## ordered Ga0.5Al0.5N (P3m1), ε_biax = +1.2% in the (10-10) plane
SevenNet-l3i5+D3(BJ) (machine-learned potential) results
energy relative to the unstrained structure: 3.593 meV per atom
average in-plane stress (tensile positive): 4.331 GPa

## MgGeP2 (I-42d), -1% biaxial strain in the (100) plane
SevenNet-0 (machine-learned potential) results
energy relative to the unstrained structure: 0.949 meV per atom
average in-plane stress (tensile positive): -0.676 GPa

## MgCdS2 (P3m1), -3% uniaxial strain along [1-100]
CHGNet 0.3.0+D3(BJ) (machine-learned potential) results
energy relative to the unstrained structure: 1.382 meV per atom
uniaxial normal stress (compression negative): -0.639 GPa

## orthorhombic perovskite KNbO3, ε_biax = -0.8% in the (010) plane
r²SCAN+D3(BJ)-ATM results
energy relative to the unstrained structure: 1.855 meV per atom
average in-plane stress (tensile positive): -2.899 GPa